With GW (G0W0 from PBEsol), we obtain for Rh4Bi4Se3S (space group R3) (-0.8% uniaxial strain along [11-20]) a calculated Eg of 0.65 eV.
Calculations on SrCaI4 (space group Cmmm) with PBEsol+D3(BJ) yield a calculated Eg of 3.34 eV.
With HSE12s, we obtain for ordered Zr0.2Ti0.8C (space group I4/m) a calculated Eg of 0.00 eV.
Calculations on BaYAgSe3 (space group Cmcm) with hybrid DFT (HSE06) yield a calculated Eg of 2.11 eV.
Calculations on α-GeSe (space group Pnma) (+0.5% uniaxial strain along [010]) with sX-LDA yield a calculated Eg of 1.15 eV. In the lab, unstrained GeSe (orthorhombic, Pnma) shows a band gap of 1.1 eV (indirect).
With hybrid DFT (HSE06), we obtain for Ba2Al3GaTe8 (space group P-42m) a calculated Eg of 2.03 eV.
Calculations on BaCuO2 (space group P4/mmm) with PBEsol+D4 yield a calculated Eg of 0.00 eV.
With hybrid DFT (HSE06), we obtain for ordered Mg0.75Hg0.25Se (space group Cmmm) (on the lattice of Mg3HgS4) a calculated Eg of 0.42 eV.
Calculations on Zn5CdTe6 (space group P31m) with hybrid DFT (HSE06) yield a calculated Eg of 2.08 eV.
Calculations on Ag2ThBr6 (space group P-31m) with HSE06+D3(BJ) yield a calculated Eg of 4.03 eV.
Calculations on HfZr5Rh4Cu2 (space group I4mm) (+1.5% biaxial strain in the (110) plane) with hybrid DFT (HSE06) yield a calculated Eg of 0.00 eV.
Calculations on layered hexagonal MgMoN2 (at 3 GPa) with TM yield a calculated Eg of 0.84 eV.
With hybrid DFT (HSE06), we obtain for Li3Sb (space group Fm-3m) a calculated Eg of 1.20 eV. Experiment gives it a band gap of 1.25 eV (β).
With hybrid DFT (HSE06), we obtain for Ga2Al2BN5 (space group Imm2) a calculated Eg of 4.24 eV.
With PBEsol+DMFT, we obtain for Ni2PtAg3Bi6 (space group R-3) (-1% biaxial strain in the (0001) plane) a calculated Eg of 0.00 eV.
Calculations on Co3Pt6Cu2Ni (space group C2/m) with hybrid DFT (HSE06) yield a calculated Eg of 0.00 eV.